Computed values

DFT-PBE gives Ti4HfN5 (R-3m) a density of states within about 0.4 eV of the Fermi level of 0.411 states/eV per atom.
DFT-PBEsol predicts that Co2Zn11 (I-43m) (remark: doubtful) has a density of states within about 0.4 eV of the Fermi level of 0.410 states/eV per atom.